Computed values

Compound & Space group & Case & Functional & Remark & Conduction-band effective mass [m0] & expt. \\
\hline
KInP2S7 & C2 & -2.25% biaxial strain in the (001) plane & PBEsol & - & 1.16 & - \\
Cu2GaAlSe4 & I-4 & -1.5% uniaxial strain along [100] & GLLB-SC & - & 0.12 & - \\
Sn2GeSiO8 & Imm2 & - & revTPSS & - & 0.22 & - \\
MoW3S6Se2 & Cm & +0.8% uniaxial strain along [001] & rev-vdW-DF2 & doubtful & 0.54 & - \\
scandium indium aluminum nitride ScInAlN3 & Imm2 & +0.8% uniaxial strain along [001] & PBEsol & - & 0.52 & - \\
In5Cl9 & R-3c & - & revTPSS & - & 0.55 & - \\
zinc-blende cadmium monosulfide & F-43m & - & r²SCAN & doubtful & 0.15 & CdS (P63mc): electron mass 0.21 m_e (average weighted mass) \\
calcium titanium tin oxide Ca2TiSnO6 & P4/mmm & - & LDA & - & 0.63 & - \\
titanium(IV) oxide & P3221 & -0.8% uniaxial strain along [1-100] & r²SCAN & - & 1.21 & unstrained TiO2 (anatase, I41/amd): electron mass 1 m_e (single crystal) \\
SnSb2Te4 & - & sheet & revPBE+D3 & - & 0.11 & - \\
barium zirconium titanium oxide Ba2ZrTiO6 & P4/mmm & +2% uniaxial strain along [001] & r²SCAN+rVV10 & doubtful & 0.73 & - \\
Tl3AsS3 & R3m & - & PBE & - & 0.48 & - \\
Cd2SeS & P-4m2 & +2% uniaxial strain along [100], other dimensions held & PBE & - & 0.09 & - \\
lithium tantalum niobium oxide Li2TaNbO6 & R-3 & +2% uniaxial strain along [1-100] & PBEsol & doubtful & 0.60 & - \\
CdZnHf2O6 & R3 & - & r²SCAN & - & 0.43 & - \\
SnHfSi2O8 & Imm2 & -0.8% biaxial strain in the (001) plane & PBEsol & - & 0.34 & - \\
tungsten molybdenum sulfide WMo3S8 & Pmm2 & +1.6% biaxial strain in the (001) plane & GFN1-xTB (tight binding) & doubtful: it relaxed to a cell whose proportions differ from the given one's by over 8% & 0.82 & - \\
SbFeO3 & R3m & +1.5% uniaxial strain along [0001] & r²SCAN+rVV10 & - & 2.85 & - \\
silver tantalate & Pm-3m & - & r²SCAN & - & 0.36 & - \\
SnGe2N4 & Imma & -2% biaxial strain in the (001) plane & LDA & - & 0.18 & - \\
calcium aluminum tantalum oxide Ca2AlTaO6 & P4/mmm & - & mBJ & doubtful & 0.50 & - \\
BST 50/50 & Cm & +3% shear strain between [100] and [010] & WC & - & 0.59 & - \\
Na4Br3Cl & Pm-3m & +2% biaxial strain in the (001) plane & optB88-vdW & - & 0.34 & - \\
aluminum gallium oxide AlGaO3 & R3c & +0.5% uniaxial strain along [0001] & LDA & - & 0.35 & - \\